DFT results

According to r²SCAN+rVV10, the band of the Si-H stretch of SiH bonded to three Si (2 modes per cell) at the reacting site before the step BH3(g) → BH2* + H* (at two bonded surface atoms (bare Si and bare Si)) on otherwise H-terminated Si(110) (in-plane cell area of 1.3 nm²) (remark: not checked against measurements; this method's intensities are noisy on Si and Ge, and weak ones by twofold or more) has an infrared intensity (per cell, field normal to the surface) of 21 km/mol. At the rev-vdW-DF2 level, the band of the umbrella of CH3 bonded to C (3 modes per cell) at the reacting site after the step AsH2C(CH3)3(g) → AsHC(CH3)3* + H* (at two bonded surface atoms (bare Al and bare As)) on clean AlAs(110) (in-plane cell area of 1.4 nm²) (remark: not checked against measurements; the product may have lower forms) shows an infrared intensity (per cell, field normal to the surface) of 4.0 km/mol. At the r²SCAN+rVV10 level, the band of the bend of NH bonded to two Si (the 2nd highest in wavenumber of 3 such; one mode per cell) at the reacting site after the step N-H* + SiMe3Cl → N-SiMe2Cl* + CH4 on β-Si3N4(0001) with NH2 and NH coverages of 6.0 and 6.0 nm⁻² (in-plane cell area of 1.5 nm²) (remark: not checked against measurements; the product may have lower forms) shows an infrared intensity (per cell, field normal to the surface) of 0.3 km/mol. At the DFT (PBEsol) level, the band of the Si-O stretch of OH bonded to Si (mixed with the motion of the slab's own bonds; the lower in wavenumber of 2 such; one mode per cell) at the reacting site before the step O-H* + SiPh(OMe)3 → O-SiPh(OMe)2* + MeOH on OH-terminated amorphous SiO2 (4.1 OH nm⁻²) (in-plane cell area of 1.5 nm²) (remark: not checked against measurements; one small patch, and a learned potential made the glass; less sure, as it couples to atoms that were held; rough, from few k-points) shows an infrared intensity (per cell, summed over both in-plane directions) of 77 km/mol.